orthorhombic Sr3Zn11 (No. 71), tantalum atom occupying a strontium lattice site (17-fold site), 16.7% Ta doping by r2SCAN => N(E) within ~0.4 eV of E_F 0.365 states/eV per atom
KHSe3 (P-1), (100) surface, 18.9 Å film by PBEsol+D3(BJ) => IP 4.70 eV
tetragonal Ba2HfSe4 (100) surface (No. 139), 10.2-Å-thick slab by r2SCAN => IP 4.66 eV
La2Ni2GeSi (P-6m2), (11-20) surface, 6.1 Å film by BEEF-vdW => E_vac − E_F 3.55 eV
tetragonal Pt2PdZn4 (No. 139), neutral antisite zinc on the platinum sublattice, cell size N_atoms = 28 by r2SCAN => N(E) within ~0.4 eV of E_F 0.274 states/eV per atom
tetragonal Fr4HfTe4 (110) surface (No. 121), 10.9-Å-thick slab by HSE06 => theoretical minimum vertical band gap 2.644 eV
YRh2Bi2 (Pmmn), neutral Bi vacancy (10-fold site), 30-atom cell by r2SCAN => mean outward displacement of first-shell atoms from the defect site -0.045 Å, maximum host-atom displacement Δr_max 0.295 Å
monoclinic ZrBrCl (No. 11), freestanding sheet, N = 2 layers by r2SCAN+D3(BJ)-ATM => hole conductivity effective mass (directional harmonic mean) 0.916 mₑ
InGaP2 (P-4m2), neutral P vacancy (site 4 of 4), 32-atom cell by r2SCAN (remark: doubtful: the cell, or its vacuum, may be too small for this result) => mean outward displacement of first-shell atoms from the defect site -0.098 Å, maximum host-atom displacement Δr_max 0.899 Å
monoclinic CaVAs2O8 (No. 12) by HSEsol => largest local magnetic moment (spin contribution) 0.850 μB
trigonal Mg2Al2S3Te2 (No. 164), freestanding sheet, N = 2 layers by SCAN+rVV10 => EA 2.90 eV
rhombohedral Cd6HgTe7 (No. 160), neutral vacant cadmium site (site 5 of 6), 42 atoms per supercell, pure elements as reference by HSE06 (remark: doubtful: it includes the strain energy of another functional's geometry) => ΔE_f 3.49 eV
monoclinic RuPtO4 (010) surface (No. 14), 4.5-Å-thick slab by r2SCAN => E_vac − E_F 6.34 eV
Ta3TiSi4 (Cmc21) by PBEsol => volume 14.9 Å3/atom
trigonal ordered CuIn0.75Al0.25O2 (No. 164), neutral vacant indium site (site 2 of 2), cell size N_atoms = 48 by TASK => net spin magnetization integrated over the cell 3 μB, largest local magnetic moment (spin contribution) 0.254 μB
Mg2Cu4SiGeS6Se2 (Cm) by optB88-vdW (remark: doubtful: it includes the strain energy of another functional's geometry) => mixing energy relative to MgCu2SiS3Se and MgCu2GeS3Se in the Cm structure 1.040 meV/atom